Computed values

Task: estimate the r2SCAN result for Pd8Cu2Sn intermetallic (No. 12).
Answer: electrons per atom (filled shells, Sn 5p) 2.4 and band centre from the Fermi level (filled shells, Sn 5p) -4.23 eV

Task: estimate the r2SCAN+rVV10 result for Ba6PdP (barium palladium phosphide) (No. 12).
Answer: electrons per atom (filled shells, Ba 5p) 6.0, band centre from the Fermi level (filled shells, Ba 5p) -14.50 eV, electrons per atom (filled shells, Pd 4d) 9.7, band centre from the Fermi level (filled shells, Pd 4d) -3.03 eV, electrons per atom (filled shells, P 3p) 5.0 and band centre from the Fermi level (filled shells, P 3p) -2.13 eV

Q: What does r2SCAN give for CaPt4Tl intermetallic (No. 216)?
A: The electrons per atom (filled shells, Pt 5d) is 9.1, the band centre from the Fermi level (filled shells, Pt 5d) is -3.08 eV, the electrons per atom (filled shells, Tl 6s) is 1.7, the band centre from the Fermi level (filled shells, Tl 6s) is -5.93 eV, the electrons per atom (filled shells, Tl 6p) is 1.8 and the band centre from the Fermi level (filled shells, Tl 6p) is -3.93 eV.

Q: What does r2SCAN give for Mg4AuZn3 intermetallic (No. 166)?
A: The electrons per atom (filled shells, Au 5d) is 9.8, the band centre from the Fermi level (filled shells, Au 5d) is -5.29 eV, the electrons per atom (filled shells, Zn 3d) is 10 and the band centre from the Fermi level (filled shells, Zn 3d) is -7.74 eV.

Q: What does r2SCAN give for EuAlTeO6 (No. 149)?
A: The electrons per atom (filled shells, Te 5s) is 0.7, the band centre from the valence band top (filled shells, Te 5s) is -9.09 eV, the electrons per atom (filled shells, Te 5p) is 1.3, the band centre from the valence band top (filled shells, Te 5p) is -5.23 eV, the electrons per atom (filled shells, O 2p) is 5.0 and the band centre from the valence band top (filled shells, O 2p) is -2.35 eV.

Task: estimate the r2SCAN result for Ca3Si2P4 (P21/c).
Answer: electrons per atom (filled shells, Si 3p) 2.5, electrons per atom (filled shells, P 3p) 4.4 and band centre from the valence band top (filled shells, P 3p) -2.21 eV

Task: estimate the r2SCAN result for Sr2LaSi6 (strontium lanthanum silicide) (No. 191).
Answer: electrons per atom (filled shells, La 5d) 2.4, band centre from the Fermi level (filled shells, La 5d) -2.29 eV, electrons per atom (filled shells, La 4f) 0.2, band centre from the Fermi level (filled shells, La 4f) -1.24 eV, electrons per atom (filled shells, Si 3p) 3.1 and band centre from the Fermi level (filled shells, Si 3p) -3.78 eV

Q: What does r2SCAN give for La3Zn2Al4 intermetallic (No. 12)?
A: The electrons per atom (filled shells, Al 3p) is 2.4 and the band centre from the Fermi level (filled shells, Al 3p) is -1.85 eV.